Task: estimate the r2SCAN meta-GGA result for RhLuH6 [No. 166] (lattice parameters set to LaRhH6 values).
Answer: frequency of the lowest Γ-point optical mode (negative values denote imaginary frequencies) -406.9 cm⁻¹

Q: What does GFN1-xTB (tight binding) give for Al3GaAs3Sb [No. 25]?
A: The frequency of the lowest Γ-point optical mode (negative values denote imaginary frequencies) is -38.52 cm⁻¹.

Task: estimate the PET-OMAD-S+D3(BJ) (machine-learned potential) result for Zn2NaKAs2 [No. 164].
Answer: frequency of the lowest Γ-point optical mode (negative values denote imaginary frequencies) 59.69 cm⁻¹, lattice thermal conductivity at 300 K, averaged over x, y and z 2.279 W m-1 K-1, basal-plane (⊥ c) lattice thermal conductivity at T = 300 K 3.019 W m-1 K-1, c-axis lattice thermal conductivity at 300 K 0.797 W m-1 K-1 and isotropic average of the lattice thermal conductivity tensor at 300 K in the absence of isotopic disorder 2.293 W m-1 K-1

Task: estimate the r2SCAN meta-GGA result for Al3InP3As [No. 25] (under biaxial strain of +1.5% in the (001) plane, other dimensions fixed).
Answer: frequency of the lowest Γ-point optical mode (negative values denote imaginary frequencies) 76.97 cm⁻¹, one-third of the trace of the high-frequency dielectric tensor 8.146 and orientationally averaged refractive index in the long-wavelength limit 2.854

Q: What does PET-OMat-S (machine-learned potential) give for HfZr3Cu2 [P4mm]?
A: The frequency of the lowest Γ-point optical mode (negative values denote imaginary frequencies) is 66.97 cm⁻¹.

Q: What does MACE-MPA-0 (machine-learned potential) give for Bi2MgSrRb2 [No. 115]?
A: The frequency of the lowest Γ-point optical mode (negative values denote imaginary frequencies) is 46.90 cm⁻¹.

Task: estimate the HSE06 hybrid DFT result for Ag5Cu [P-3m1].
Answer: frequency of the lowest Γ-point optical mode (negative values denote imaginary frequencies) 35.23 cm⁻¹

Task: estimate the DFT (PBEsol) result for Mg3ZnO4 [Pm-3m].
Answer: frequency of the lowest Γ-point optical mode (negative values denote imaginary frequencies) 182.2 cm⁻¹, lattice thermal conductivity at 300 K, averaged over x, y and z 22.27 W m-1 K-1 and isotropic average of the lattice thermal conductivity tensor at 300 K in the absence of isotopic disorder 23.18 W m-1 K-1

Task: estimate the r2SCAN meta-GGA result for CrB4 [Immm] (-1.6% biaxial strain in the (001) plane).
Answer: frequency of the lowest Γ-point optical mode (negative values denote imaginary frequencies) 423.8 cm⁻¹

Q: What does BEEF-vdW give for CoMo2 [No. 140]?
A: The frequency of the lowest Γ-point optical mode (negative values denote imaginary frequencies) is 104.3 cm⁻¹.

Q: What does DFT (PBEsol) give for Sn3SrSe4 [No. 65]?
A: The frequency of the lowest Γ-point optical mode (negative values denote imaginary frequencies) is -33.84 cm⁻¹.

Q: What does r2SCAN+D3(BJ) give for Sn3TeSe5 [No. 146]?
A: The frequency of the lowest Γ-point optical mode (negative values denote imaginary frequencies) is 58.79 cm⁻¹.

Task: estimate the r2SCAN meta-GGA result for Ga2Se2Te [No. 109] ((100) biaxial strain, ε = +4.5%).
Answer: frequency of the lowest Γ-point optical mode (negative values denote imaginary frequencies) 38.46 cm⁻¹, one-third of the trace of the high-frequency dielectric tensor 5.941 and orientationally averaged refractive index in the long-wavelength limit 2.437

Task: estimate the rev-vdW-DF2 result for HgGaI [P3m1].
Answer: frequency of the lowest Γ-point optical mode (negative values denote imaginary frequencies) 56.19 cm⁻¹

Task: estimate the HSE06 hybrid DFT result for InYO2 [R-3m].
Answer: frequency of the lowest Γ-point optical mode (negative values denote imaginary frequencies) 69.63 cm⁻¹

Q: What does DFT (PBEsol) give for hafnium(IV) oxide [No. 12]?
A: The frequency of the lowest Γ-point optical mode (negative values denote imaginary frequencies) is 121.5 cm⁻¹.